Within DFT-r2SCAN, triclinic Ca$_{2}$Be$_{2}$ZrN$_{4}$ (P$\bar{1}$) is found to have an E$_{f}$ of -1.44 eV/atom.
monoclinic BaSrAl$_{8}$Te$_{14}$ (Pm) was studied in r²SCAN+rVV10, where its atomic volume equals 33.6 A^3/atom.
triclinic KV$_{3}$O$_{5}$ (P$\bar{1}$) was studied in r²SCAN+U, where its magnetic moment per atom equals 0.00 μB/atom.
orthorhombic La$_{2}$UN$_{3}$ (Immm) was studied in DFT-r2SCAN, where its E$_{f}$ equals -1.57 eV/atom.